Compound & System & Functional & Remark & Result \\
\hline
(101) surface of α-cristobalite SiO$_2$ with 4.9 Q³ silanols per nm² & reaction Zn-O-H* + InMe3 → Zn-O-InMe2* + CH4 (next cycle's ligand exchange; following O-H* + ZnMe2 → O-ZnMe* + CH4 and then O-ZnMe* + H2O → O-Zn(OH)* + CH4; the grafted Zn is bonded to one O and one OH of the surface), 1.63 nm² supercell & transition-state theory on RPBE//r2SCAN+rVV10 & r2SCAN+rVV10 missed its lab check on barriers; a lower path may exist & log10 of the reaction rate per free site (s⁻¹) from the gas phase at 1 Torr and 100 °C -10.5; log10 of the reaction rate per free site (s⁻¹) from the gas phase at 1 Torr and 200 °C -8.1; log10 of the reaction rate per free site (s⁻¹) from the gas phase at 1 Torr and 300 °C -6.5; log10 of the reaction rate per free site (s⁻¹) from the gas phase at 1 Torr and 400 °C -5.4; log10 of the rate constant (s⁻¹) for reaction from the adsorbed state at 100 °C 0.1; log10 of the rate constant (s⁻¹) for reaction from the adsorbed state at 200 °C 2.8 \\
Ge(110) covered by 1 ML F (one per top Ge atom) & etch step (*Ge)(*GeF)2GeF + NH3(g) → (*Ge)(*GeF)2Ge(NH2) + HF(g) (NH3 replacing F), 1.36 nm² surface cell & transition-state theory on rev-vdW-DF2//r2SCAN+rVV10 & r2SCAN+rVV10 missed its lab check on barriers; the products lie above the transition state & log10 of the reaction rate per free site (s⁻¹) from the gas at 1 Torr and 250 °C 4.0; log10 of the reaction rate per free site (s⁻¹) from the gas at 1 Torr and 600 °C 3.1; log10 of the rate constant (s⁻¹) from the adsorbed state at 25 °C 2.6; log10 of the rate constant (s⁻¹) from the adsorbed state at 250 °C 6.6; log10 of the rate constant (s⁻¹) from the adsorbed state at 600 °C 8.7 \\
F-terminated Si(100)-(2×1) (one F per dimer atom) & etch step (*Si)2(*SiF)SiF + CF3(g) → (*Si)(*SiF)SiF(CF3) + *Si• (CF3• breaking the Si-Si back bond), 1.18 nm² surface cell & transition-state theory on rev-vdW-DF2//r2SCAN+rVV10 & r2SCAN+rVV10 missed its lab check on barriers; a lower path may exist; for an etchant aimed at that atom, though a free one may go elsewhere; semilocal DFT tends to lower or remove radicals' barriers & log10 of the reaction rate per free site in s⁻¹ from the gas phase at 1 Torr and 25 °C -2.5; log10 of the reaction rate per free site in s⁻¹ from the gas phase at 1 Torr and 250 °C -0.8; log10 of the reaction rate per free site in s⁻¹ from the gas phase at 1 Torr and 600 °C 0.3; log10 of the rate constant in s⁻¹ for reaction from the adsorbed state at 25 °C 5.5; log10 of the rate constant in s⁻¹ for reaction from the adsorbed state at 250 °C 8.1 \\